- In on As's site near the interface of HfO2 on In-terminated InAs(001), 1.1 Å into the InAs from interface 2, the lower cation-terminated (001) face of InAs against HfO2, at a site bonded to 4 In: TASK (remark: one site in one model; shallow levels aren't counted; includes a wider rearrangement of the stack) stable charge state q at E$_{F}$ = E$_{V}$ (InAs) 4 e, equilibrium charge state with E$_{F}$ at the conduction band edge of InAs -1 e